{"compound": "MgCdZn2Te4", "space_group": "P-4m2", "method": "PBE+D3(BJ)", "volume [Å³ per atom]": 30.9}